First-principles data

1. amorphous InGaZnO4 (cooled at 270 K/ps), O atom (bonded to 2 In and 2 Ga; 2.82 Å from the defect) at interstitial H (charge -1; as a hydroxyl; nearest metals In at 2.6 Å, In at 2.7 Å, Ga at 2.8 Å, In at 2.8 Å and In at 3.0 Å): DFT-r2SCAN (remark: such values missed their lab check; a learned potential made the glass; metals trap two of the electrons, and in HSE06 such forms are almost never as stable as charge +1; includes a lasting rearrangement of the glass) quadrupole coupling C_Q of ¹⁷O 4.66 MHz, field-gradient asymmetry η 0.17
2. (101) face of alpha-cristobalite SiO2 with 2.4 O-bound trimethylsilyl groups and 2.4 OH groups per square nanometre, C atom (in C6H10; bonded to 2 H and 2 C; one of 2 alike) of reacted 3-hexyne (turned into C7H13 (with CH3 from the slab, on Si)), areal coverage of 0.61 per square nanometer: r2SCAN ΔSCF on r2SCAN+rVV10 geometries (remark: not checked against measurements; one of several forms of this termination; other products may be lower) core-level C 1s binding-energy shift (relative to C bonded to 2 H and 2 C in gaseous hexyne) -2.12 eV, initial-state part of the C 1s shift (relative to C bonded to 2 H and 2 C in gaseous hexyne) -0.98 eV, final-state (screening) part of the C 1s shift (relative to C bonded to 2 H and 2 C in gaseous hexyne) -1.14 eV